Simulation summary

Boltzmann equation in the hybrid HSE06, with Ba's mass set to 275 gives double perovskite Ba$_2$LuSbO$_6$ (temperature: 300, mass of: Ba, mass: 275.0) a share of the lattice thermal conductivity that is tunnelling between modes at 300 K by the Boltzmann equation in HSE06, with one element's mass changed of 6.39 %, a share of the heat-carrying phonons' scattering that is by four-phonon collisions at 300 K by the Boltzmann equation in HSE06, with one element's mass changed of 14.8 %, a free path beyond which half of the heat is carried at 300 K by the Boltzmann equation in HSE06, with one element's mass changed of 9.6 nm, a lattice thermal conductivity along a at 300 K by the Boltzmann equation in HSE06, with one element's mass changed of 4.01 W/(m K), a lattice thermal conductivity along b at 300 K by the Boltzmann equation in HSE06, with one element's mass changed of 4.01 W/(m K) and a lattice thermal conductivity along c at 300 K by the Boltzmann equation in HSE06, with one element's mass changed of 4.01 W/(m K).
Boltzmann equation in the hybrid HSE06, with Rb's mass set to 7 gives hexagonal RbYTe$_2$ (P6$_3$/mmc) (temperature: 300, mass of: Rb, mass: 7.0) a share of the lattice thermal conductivity that is tunnelling between modes at 300 K by the Boltzmann equation in HSE06, with one element's mass changed of 1.28 %, a share of the heat-carrying phonons' scattering that is by four-phonon collisions at 300 K by the Boltzmann equation in HSE06, with one element's mass changed of 9.6 %, a free path beyond which half of the heat is carried at 300 K by the Boltzmann equation in HSE06, with one element's mass changed of 25.2 nm, a lattice thermal conductivity along a at 300 K by the Boltzmann equation in HSE06, with one element's mass changed of 3.81 W/(m K), a lattice thermal conductivity along b at 300 K by the Boltzmann equation in HSE06, with one element's mass changed of 3.81 W/(m K) and a lattice thermal conductivity along c at 300 K by the Boltzmann equation in HSE06, with one element's mass changed of 1.77 W/(m K).